Simulation summary

Calculations on an In atom (with a share of the trapped electrons; neighbours O at 2.07, 2.22, 2.26 and 2.28 Å; nearest metal In at 2.83 Å; 1.9 Å from the defect) at an O vacancy holding one H (charge -1; as H on metal; the missing O was bonded to 3 In and 1 Zn; nearest metals In at 1.9 Å, Zn at 2.2 Å, In at 2.3 Å, In at 2.5 Å and Ga at 3.2 Å) in a-In–Ga–Zn–O with cation ratio In:Ga:Zn = 4:1:1 with LAK on r2SCAN geometries (remark: such values missed their lab check, which had only other elements; a learned potential made the glass; it may ionize in a larger cell; metals trap two of the electrons, and in HSE06 such forms are almost never as stable as charge +1) yield a quadrupole coupling constant C_Q of ¹¹⁵In of -360 MHz and an asymmetry parameter of the nuclear quadrupole interaction of 0.46.

With r2SCAN ΔSCF on r2SCAN+rVV10 geometries, we obtain for a surface Hf atom (bonded to 5 O and H, and to C of the adsorbate; 0.8 Å below the adsorbate-free surface's top heavy atom) beside intact adsorbed GaEt3 on pristine (001) facet of m-HfO<sub>2</sub> (surface concentration Γ = 0.95 nm⁻²) (remark: its lab check passed, but had no case like this; the surface is metastable, as it has a lower form; less sure for a transition metal in a compound) a XPS chemical shift of Hf 4f7/2 from the substrate component of 0.04 eV, an initial-state contribution to the Hf 4f7/2 core-level shift relative to the substrate peak of 0.10 eV and a core-hole screening contribution to the Hf 4f7/2 BE shift relative to the substrate signal of -0.06 eV.

Calculations on La on Al's site next to Zr on Al's site in alpha-Al2O3 (R-3c) (charge +2, spin 1/2, about C1 symmetry, nucleus: O with 4 Al at 1.83 to 1.97 Å, 2.73 Å from the atom with the most spin) with DD-PBE0 on HSE06 geometries yield an isotropic hyperfine interaction with the oxygen-17 nucleus of -4.58 MHz, an anisotropic ¹⁷O hyperfine coupling constant b (A∥ = a + 2b) of -4.50 MHz, a ¹⁷O quadrupolar coupling constant C<sub>Q</sub> of 2.20 MHz and an atomic spin population (Voronoi partitioning) of 0.023 electrons.

With collision-limit rate theory on CCSD(T)//ωB97X-D3(BJ), we obtain for the gas-phase ligand exchange NbHF4 + BH3 → NbH2F3 + BH2F (remark: not checked against measurements; no saddle was found, and the real rate may be far lower) a log10 of an upper limit on the rate constant (cm³ molecule⁻¹ s⁻¹) at 100 °C in the high-pressure limit of -12.2, a log10 of an upper limit on the rate constant (cm³ molecule⁻¹ s⁻¹) at 200 °C in the high-pressure limit of -11.4, a log10 of an upper limit on the rate constant (cm³ molecule⁻¹ s⁻¹) at 300 °C in the high-pressure limit of -10.9 and a log10 of an upper limit on the rate constant (cm³ molecule⁻¹ s⁻¹) at 400 °C in the high-pressure limit of -10.6.

With DFT (r2SCAN), we obtain for an In atom (bonded to 7 O; 3.69 Å from the defect) at an O vacancy holding one H (charge +1; as H on metal; the missing O was bonded to 1 In and 2 Ga; nearest metals Ga at 1.7 Å, Ga at 2.2 Å, In at 2.3 Å, In at 3.0 Å and Zn at 3.4 Å) in a-In–Ga–Zn–O with cation ratio In:Ga:Zn = 2:1:1 (remark: such values missed their lab check, which had only other elements; a learned potential made the glass; the sign means little, as η is near 1) a quadrupole coupling constant C_Q of ¹¹⁵In of -252 MHz and an asymmetry parameter of the nuclear quadrupole interaction of 0.92.

Calculations on a neutral Pb atom on Si's site in H-covered Si(001)-2×1, strained by −1.5% in its plane (2.29 nm² cell) with r2SCAN+rVV10 yield a ⟨d(Pb–host)⟩ for the bonds of Pb in the top atomic layer of 2.63 angstrom, an average bond length between Pb in the second atomic layer and its host neighbors of 2.60 angstrom, a ⟨d(Pb–host)⟩, layer 3, between dimer rows of 2.58 angstrom, a mean Pb–host bond length in the third atomic layer (under a dimer row) of 2.58 angstrom, an average Pb bond length to host neighbours, layer 4 (between dimer rows) of 2.58 angstrom and a mean nearest-neighbour Pb–host distance in the fourth atomic layer, below a dimer row of 2.54 angstrom.

Calculations on a surface Cu atom (bonded to 9 Cu, and to La of the adsorbate; level with the adsorbate-free surface's top heavy atom; one of 4 alike) beside reacted LaCp3 (split into C10H10La (on Cu) and C5H5 (on Cu)) on clean (111) surface of copper (surface concentration Γ = 1.14 nm⁻²) with r2SCAN on r2SCAN+rVV10 geometries (remark: other products may be lower) yield a Bader atomic charge q(Cu) in the electronic ground state of -0.06 e, a Bader atomic charge q(Cu) in the core-hole final state, hole charge counted of 0.42 e and a full span of initial-state Cu 2p3/2 XPS shifts within the set of like atoms (highest − lowest) of 0.38 eV.

Calculations on one impact of a neutral 50 eV Xe atom on bare (100) face of Si with tilted dimers in p(2×2) periodicity (0° off normal, aimed 0.1 Å from the uppermost Si, initial line of flight 0.10 Å from top Si and 1.82 Å from Si at depth 1.4 Å, T<sub>sub</sub> = 0 K) with r2SCAN+rVV10 on r2SCAN geometries (remark: not checked against measurements; the slab is thin for this impact; not converged with the k-mesh; one trajectory, not a mean) yield an energy of the relaxed slab containing the Xe, plus the ejecta at rest, minus that of the untouched slab and the free projectile of 15.25 eV.